Compound  Symmetry  Functional  Result
Sc4Cu3Ag  Pmmm  DFT (r2SCAN)  ε′(633 nm) -2.6; dielectric loss factor ε″ at 633 nm wavelength 6.8
Y3P2S  Immm  DFT (r2SCAN)  density of states at the Fermi level 0.24 per eV per atom
LaZnF5  C2/c  DFT (r2SCAN)  average electron effective mass 1.20 mₑ
KTl2NpF8  I-4m2  r²SCAN+U  closest Np–F contact distance 2.20 Å; closest K–F contact distance 2.74 Å; closest Tl–F contact distance 2.77 Å